First-principles data

| Crystal | Case | Method | Remark | Segregation energy relative to a substitutional site in bulk Mo (negative = favorable segregation) [eV] |
|---|---|---|---|---|
| Fe at the bcc Mo Σ5 (310)[001] symmetric tilt GB | minimum-energy interstitial configuration, one solute per 0.78 nm² | r²SCAN | this method missed its lab check | 0.40 |